First-principles data

## LiF(100), reaction Li* + F* + Sn(acac)2(g) → Li(acac)* + SnF(acac)(g) at a top Li atom (originally bonded to 5 F), 1.18 nm² cell
r²SCAN+rVV10 results
remark: not checked against measurements
reaction energy of the ligand uptake step: 0.81 eV

## In(CH3)3 on bare Ir(111), coverage 0.98 per nm², reacted: split into InCH3 (on Ir) and 2 × CH3 (on Ir), 2 In-C bonds opened
vdW-DF2 results
remark: the same calculation in r2SCAN+rVV10 missed its lab check
reactive adsorption energy relative to the gas-phase molecule (negative = exothermic): -2.62 eV

## SiCl2I2 on Si-terminated CoSi2(111)
rev-vdW-DF2 results
zero-point energy change on adsorption (ΔZPE): 0.02 eV
q_ads (Bader): -0.01 e
ΔWF on adsorption, 1.12 nm² per adsorbate: -0.11 eV
wavenumber of the stiffest harmonic adsorbate mode: 563 cm^-1

## N dangling bond (backed by three Ga) with O in place of the N near the interface of Al2O3 on Al0.25Ga0.75N(0001), d = 1.2 Å into Al0.25Ga0.75N, interface 2: N-polar Al0.25Ga0.75N(000-1)/Al2O3
HSE06 results
remark: one site in one model
total spin magnetic moment (q = 0): 0.00 μ_B
shortest bond length of the O atom, to Ga, charge state 0: 1.913 Å
IAO charge of the O atom, charge state 0: -0.74 e

## pristine Mo(110), reaction HCOOH → CHO2* + H* (by C-H scission), 1.12 nm² slab cell, gas phase at 10 Pa
transition-state theory on rev-vdW-DF2//r²SCAN+rVV10 results
remark: this method missed its lab check on sticking probabilities
Ea(from adsorbed state, 250 °C) in the Arrhenius rate law: 0.31 eV
log10 of the first-order rate constant for reaction of the adsorbed species, in s⁻¹, at 250 °C: 10.6
common logarithm of the rate coefficient for the reverse process (per second) at 250 °C: 4.9
log10 γ (γ = reaction probability per collision) at 250 °C: 0.0

## gaseous TeMe(vinyl), name: methyl(vinyl)tellurium
ωB97M-V without VV10//ωB97X-D3(BJ) results
remark: not checked against measurements
mean static electronic polarizability ⟨α⟩: 12.1 Å3

## amorphous InGaZnO4, Zn atom (bonded to 4 O; 3.07 Å from the defect) at an O vacancy holding two H (charge +2; as one H on metal and a hydroxyl; the missing O was bonded to 1 In and 2 Ga; nearest metals Ga at 1.9 Å, Ga at 2.1 Å, In at 2.3 Å, Zn at 2.9 Å and Zn at 3.1 Å)
r2SCAN results
remark: not checked against measurements; a learned potential made the glass; includes a lasting rearrangement of the glass; without the cell's charged background, about 0.2 eV higher per unit of positive charge; with the core hole its sign may differ
Zn 1s XPS binding energy shift (initial-state approximation) referenced to the mean of all Zn sites in the defect-free film: 0.22 eV
defect-induced initial-state shift in the Zn 1s binding energy of the same atom: 0.16 eV

## non-crystalline SiO2 of normal mass density from a bond-switching simulation, one NH3 molecule, energetically preferred site in one glass model, centered 2.11 Å from the nearest atom of the unperturbed network, closest approach N–Si at 1.90 Å, guest at rest
r²SCAN+rVV10 results
remark: the glass is a bond-switching model
sum of the net Bader charges of the molecule's atoms: 0.06 e
largest bond distance within the molecule: 1.024 Å
maximum host-atom displacement: 0.38 Å
deformation energy of the glass: 1.76 eV